{"formula": "CaPtSr", "sg": "F-43m", "case": "neutral Pt monovacancy, 48-atom supercell", "xc": "DFT-r2SCAN", "average nearest-neighbor outward relaxation at the defect site [Å]": 0.123, "maximum displacement of a host atom from its unrelaxed position [Å]": 0.496}
{"formula": "AlBiS2(11-20) surface", "sg": "R-3m", "case": "film thickness 8.7 Å", "xc": "PET-OMAD-S (machine-learned potential)", "specific surface energy [J/m²]": 0.54}
{"formula": "Au4HfMg3", "sg": "P4/mmm", "xc": "optB88-vdW", "DOS near EF (about ±0.4 eV) [states/eV per atom]": 0.467}
{"formula": "As5B2Ga2In", "sg": "R3m", "case": "Si incorporated on the B sublattice (site 2 of 2), substitution level 1/8", "xc": "optB86b-vdW", "remark": "doubtful: it includes the strain energy of another functional's geometry", "ΔE_sub [eV]": -0.58}
{"formula": "I6Li2Pd", "sg": "P-31m", "case": "2D sheet, 2-layer", "xc": "rVV10", "ionisation energy [eV]": 6.12}
{"formula": "ordered Sc0.25In0.25Al0.5N(11-20) surface", "sg": "P3m1", "case": "film thickness 5.0 Å", "xc": "DFT-r2SCAN", "mean distance to the closest neighbouring atom [Å]": 1.893, "film thickness t from the outermost nuclear positions [Å]": 3.623, "shortest interatomic contact [Å]": 1.789}
{"formula": "MgHg2ZnS4", "sg": "P3m1", "case": "Cd substituting for Hg (site 2 of 2), 5.56% Cd", "xc": "DFT-HSE06", "cell length a [Å]": 4.054, "lattice parameter c [Å]": 13.27, "average distance from the impurity site to the 4 nearest atoms [Å]": 2.524, "atomic volume change ΔΩ/Ω0 [%]": -0.054}
{"formula": "IrTa", "sg": "I4_1/amd", "case": "Nb incorporated on the Ta sublattice, substitution level 1/18", "xc": "mBEEF", "remark": "doubtful: it includes the strain energy of another functional's geometry", "ΔE_sub [eV]": 0.08}
{"formula": "ordered Ba0.5Sr1.5Zn(110) surface", "sg": "P4mm", "case": "film thickness 11.1 Å", "xc": "DFT-PBEsol", "remark": "doubtful", "DOS near EF (about ±0.2 eV) [states/eV per atom]": 1.069}
{"formula": "Hf3Mn8Nb", "sg": "R3m", "case": "neutral Mn monovacancy (site 1 of 4), 36-atom supercell", "xc": "DFT-PBEsol", "average nearest-neighbor outward relaxation at the defect site [Å]": -0.057, "maximum displacement of a host atom from its unrelaxed position [Å]": 0.072}
{"formula": "Sc5RhPd4", "sg": "P4/mmm", "case": "(110) surface, 9.2 Å film", "xc": "DFT-HSE06", "remark": "doubtful: the average over energy may be far from the value at the Fermi level itself, and can even change the other way", "DOS near EF (about ±0.2 eV) [states/eV per atom]": 0.432}
{"formula": "Bi3SbSc4(110) surface", "sg": "P2/c", "case": "film thickness 10.6 Å", "xc": "HISS", "remark": "doubtful", "calculated band-gap energy [eV]": 0.34}
{"formula": "Cl4Cs2F2Mn", "sg": "I4/mmm", "xc": "DFT-HSE06", "calculated width of the largest electronic gap close to EF [eV]": 1.957, "calculated energy gap between occupied and unoccupied states [eV]": 1.957, "maximum spin magnetic moment on a single atom [Bohr magnetons]": 2.850}
{"formula": "Ge2Pd6Sc", "sg": "P-62m", "xc": "WC", "DOS near EF (about ±0.4 eV) [states/eV per atom]": 0.340}
{"formula": "MnFe2Ni2", "sg": "P4/mmm", "case": "(110) surface, 3.5 Å film", "xc": "DFT-r2SCAN", "DOS near EF (about ±0.2 eV) [states/eV per atom]": 0.804, "degree of spin polarisation around EF [%]": -62.27, "maximum spin magnetic moment on a single atom [Bohr magnetons]": 4.137}
{"formula": "ordered TiPtGe0.4Si0.6", "sg": "Imm2", "case": "Hf incorporated on the Ti sublattice (site 1 of 3), 10% Hf substitution", "xc": "GW (G0W0 from PBEsol)", "calculated width of the largest electronic gap close to EF [eV]": 1.359, "calculated energy gap between occupied and unoccupied states [eV]": 1.359}